{"compound": "Tc2TiSi", "space_group": "Fm-3m", "system": "(3 1 1) face", "method": "r²SCAN", "surface energy [J/m2]": 2.5}
{"compound": "Ge7Se", "space_group": "P2/m", "system": "(10-1) surface", "method": "r²SCAN", "surface energy [J/m2]": 0.9}
{"compound": "RhIrTeO6", "space_group": "P42nm", "system": "(111) surface", "method": "r²SCAN", "surface energy [J/m2]": 1.1}
{"compound": "K3Pb5ThF17", "space_group": "P1", "system": "(-313) surface", "method": "r²SCAN", "surface energy [J/m2]": 0.4}
{"compound": "AlV3Zr2", "space_group": "P63/mmc", "system": "(10-12) face", "method": "r²SCAN", "surface energy [J/m2]": 2.0}
{"compound": "NbCuO3", "space_group": "R-3c", "system": "(01-18) face", "method": "r²SCAN", "surface energy [J/m2]": 0.9}
{"compound": "Al2IrRu2CoTi2", "space_group": "R3m", "system": "(01-15) face, treated as non-magnetic", "method": "GGA-PBEsol", "surface energy [J/m2]": 3.0}
{"compound": "Ga2Hg3Cu2S2Cl6", "space_group": "P-1", "system": "(0 0 1) face", "method": "r²SCAN", "surface energy [J/m2]": 0.1}
{"compound": "Rh2NiY3", "space_group": "Cmcm", "system": "(0 1 0) face, treated as non-magnetic", "method": "r²SCAN", "surface energy [J/m2]": 1.0}
{"compound": "CaScAsF2", "space_group": "P63mc", "system": "(11-20) surface", "method": "r²SCAN", "surface energy [J/m2]": 0.7}
{"compound": "TiSi39C40", "space_group": "Pm", "system": "(001) surface", "method": "r²SCAN", "remark": "may be polar", "surface energy [J/m2]": 3.9}
{"compound": "AuZn2", "space_group": "Pnma", "system": "(201) surface", "method": "r²SCAN", "surface energy [J/m2]": 0.8}
{"compound": "KBaBiUO7", "space_group": "P21/m", "system": "(12-1) surface", "method": "r²SCAN", "surface energy [J/m2]": 0.5}
{"compound": "monoclinic tungsten(IV) oxide", "system": "(0 1 0) face", "method": "r²SCAN", "remark": "perhaps lowered by a distortion", "surface energy [J/m2]": 2.9}
{"compound": "Sc2Lu2C3", "space_group": "I213", "system": "(3 0 1) face", "method": "r²SCAN", "remark": "may be polar", "surface energy [J/m2]": 1.8}
{"compound": "GeSi11C12", "space_group": "P-4m2", "system": "(0 0 1) face", "method": "r²SCAN", "remark": "may be polar", "surface energy [J/m2]": 2.5}
{"compound": "Au2Cu6BaTe3", "space_group": "P4mm", "system": "(1 0 2) face", "method": "r²SCAN", "surface energy [J/m2]": 0.5}
{"compound": "NiSrH3", "space_group": "P63/mmc", "system": "(11-20) face, treated as non-magnetic", "method": "r²SCAN", "surface energy [J/m2]": 0.9}
{"compound": "HfYN2Cl", "space_group": "P3m1", "system": "(11-20) face", "method": "r²SCAN", "surface energy [J/m2]": 1.3}
{"compound": "Ir6La4O19", "space_group": "I23", "system": "(1 1 0) face", "method": "r²SCAN", "surface energy [J/m2]": 1.4}
{"compound": "Re5WTi2", "space_group": "R-3m", "system": "(11-20) face", "method": "r²SCAN", "surface energy [J/m2]": 3.2}
{"compound": "Be2Pt2Mg", "space_group": "P4/mbm", "system": "(1 1 0) face", "method": "r²SCAN", "surface energy [J/m2]": 1.6}
{"compound": "HgZn2SbI3", "space_group": "Pmm2", "system": "(122) surface", "method": "r2SCAN+rVV10", "surface energy [J/m2]": 0.2}
{"compound": "BeGa2O4", "space_group": "P21/m", "system": "(001) surface", "method": "r²SCAN", "surface energy [J/m2]": 0.9}